First-principles data

r²SCAN predicts that BiRhMg2 (space group P4/mmm) (remark: metallic, and in good metals electrons carry most of the heat) has a bulk/shear modulus ratio of 3.52, a longitudinal wave velocity of 3.41 km s⁻¹, a vt of 1.55 km s⁻¹, an average speed of sound of 1.75 km s⁻¹, a Debye temperature (ΘD) of 190 K and a minimum lattice thermal conductivity κ_min of 0.48 W/m·K.